First-principles data

[PET-MAD-S 1.6+D3(BJ) (machine-learned potential)] V2S5 (space group P21/m, no. 11): volume = 19.9 Å³/atom
[AM05] K2TlInCl8 (space group I-4, no. 82), at 1 GPa: volume = 29.7 Å³/atom
[HSE12] PdAuIn2 (space group P-3m1, no. 164): volume = 21.4 Å³/atom
[hybrid DFT (HSE06)] PbGeAs2 (space group I-42d): volume = 26.4 Å³/atom
[DFT-LDA] Al4LaY (space group F-43m): volume = 20.4 Å³/atom
[GAM] Sc3Pt2Sn3 (space group P-62m): volume = 20.7 Å³/atom
[hybrid DFT (HSE06)] V3Nb5 (space group P4/mmm, no. 123): volume = 16.1 Å³/atom
[DFT (r2SCAN)] Ag2AuTlTiTe4 (space group P-42m, no. 111): volume = 33.4 Å³/atom
[DFT (PBEsol)] ScTaAl4 (space group F-43m, no. 216): volume = 16.4 Å³/atom
[DFT (PBEsol)] La2Zn3InAl4 (space group Amm2, no. 38): volume = 20.3 Å³/atom
[DFT (PBEsol)] BeCd2S3 (space group I-4m2, no. 119): volume = 20.8 Å³/atom
[BEEF-vdW] TiTaSe (space group P4/nmm): volume = 19.3 Å³/atom